Q: What does r²SCAN+rVV10 give for the cubic Si(110)/bixbyite Gd2O3(110) interface?
A: The work of separation is 2.04 J/m², the shortest distance across is 1.71 Å and the interface dipole is 3.53 eV.

Task: estimate the r²SCAN+rVV10 result for P63/mmc Tc(0001) on Fm-3m LaS(100).
Answer: work of separation 2.08 J/m², shortest distance across 2.52 Å and contact potential 2.73 eV

Task: estimate the r²SCAN+rVV10 result for Fm-3m Al(100) on C2 Ni5Ge3(001).
Answer: work of separation 3.22 J/m², shortest distance across 2.33 Å and contact potential -0.473 eV

Q: What does DFT-r2SCAN give for TiMo5(111) surface (space group C2/m, no. 12)?
A: The surface energy is 3.11 J/m2.

Task: estimate the r²SCAN+rVV10 result for the face-centered cubic Pb(100)/monoclinic Al2O3(100) interface (remark: this method failed a lab check: work of separation).
Answer: work of separation 0.333 J/m²

Task: estimate the r²SCAN+rVV10 result for the rhombohedral MoS2(0001)/tetragonal MgF2(101) interface.
Answer: work of separation 0.290 J/m², shortest distance across 2.99 Å and interface dipole -0.0952 eV

Task: estimate the r²SCAN+rVV10 result for Fm-3m Co2MnSi(110) on Pm-3m MgAg(110).
Answer: work of separation 2.62 J/m², shortest distance across 2.65 Å and contact potential 0.576 eV

Q: What does r²SCAN+rVV10 give for the cubic BaMoO3(100)/cubic Si(100) interface, coincidence cell 3?
A: The shortest distance across is 1.69 Å and the interface dipole is -1.30 eV.

Task: estimate the r²SCAN+rVV10 result for the face-centered cubic Pd(100)/cubic ScPd3(100) interface, coincidence cell 2.
Answer: work of separation 4.68 J/m², shortest distance across 2.78 Å and contact potential 1.01 eV

Task: estimate the r²SCAN+rVV10 result for the cubic InP(100)/cation-ordered rock-salt Li3NbO4(100) interface, coincidence cell 2.
Answer: work of separation 0.606 J/m², shortest distance across 2.20 Å and interface dipole 1.02 eV

Task: estimate the a dielectric-dependent hybrid + SOC result for the junction between β-AlInxGa1−xO3 (x = 0.25) and β-(AlxGa1−x)2O3 (x = 0.25), strained to β-Ga2O3 (001) (remark: this method failed a lab check: barrier for holes).
Answer: hole barrier from the first layer into the second -0.150 eV

Q: What does r²SCAN+rVV10 with HSE06 band edges give for orthorhombic Sr2SnS4(100) on an orthorhombic NaAlF4(010) substrate?
A: The valence offset (film less substrate) is 4.30 eV and the conduction offset (film less substrate) is -1.41 eV.

Q: What does r²SCAN+rVV10 with HSE06 band edges give for a bct In(110)/cubic ZnS(100) Schottky contact (remark: this method failed a lab check: a barrier's change between two metals on one substrate)?
A: The electron barrier is 1.31 eV and the hole barrier is 2.10 eV.
As measured, In on ZnS has a Schottky barrier for electrons of 1.5 eV (vacuum-cleaved, photoresponse).

Q: What does r²SCAN+rVV10 give for the monoclinic CuAl(11-2)/orthorhombic Ca2SnO4(010) interface?
A: The shortest distance across is 1.75 Å and the interface dipole is -0.393 eV.

Task: estimate the DFT-r2SCAN result for KBaHg6 (space group Amm2, no. 38).
Answer: shear modulus 4 GPa and Young's modulus 12 GPa

Q: What does r²SCAN+rVV10 give for the TiAl3-type NbGa3(001)/tetragonal BaTe3(001) interface?
A: The shortest distance across is 2.63 Å and the interface dipole is -0.603 eV.